| formula | system | functional | remark | result |
|---|---|---|---|---|
| the gas-phase reaction WCl5 + cyclo[CH2SiH2CH2SiH2] → W(CH2SiH2CH2SiH2Cl)Cl4 | second reactant: a molecular model of a carbosilane ring of two Si; surface modeled: a low-k organosilicate | ωB97X-D3(BJ) | - | Hirshfeld charge on the W in the product 0.53 e; Hirshfeld charge on the Si at the reaction site in the product 0.33 e |
| formation of W(SiH3)(OH)Cl4 from WOCl4 and SiH4 via gas-phase addition | - | ωB97X-D3(BJ) | a species has a lower, rearranged form | Hirshfeld charge on the W in the product 0.51 e |
| formation of WH(SiH3O)Cl4 from WOCl4 and SiH4 via gas-phase addition | - | ωB97X-D3(BJ) | - | Hirshfeld charge on the W in the product 0.60 e; Hirshfeld charge on the Si in the product 0.38 e |
| formation of W(NH2O)(OH)Cl2 from WO2Cl2 and NH3 via gas-phase addition | - | ωB97X-D3(BJ) | - | Hirshfeld charge on the W in the product 0.53 e; Hirshfeld charge on the N in the product -0.08 e |
| the gas-phase addition WOF4 + SiH4 → WH(SiH3O)F4 | - | ωB97X-D3(BJ) | - | Hirshfeld charge on the W in the product 0.88 e; Hirshfeld charge on the Si in the product 0.45 e |
| the gas-phase addition WOF4 + N2H4 → W(NH2NH)(OH)F4 | - | ωB97X-D3(BJ) | - | Hirshfeld charge on the W in the product 0.88 e |
| gas-phase oxidative-addition pathway from W(CO)5 + CH3CH2I to W(C2H5)I(CO)5 | - | ωB97X-D3(BJ) | - | Hirshfeld charge on the W in the product 0.09 e |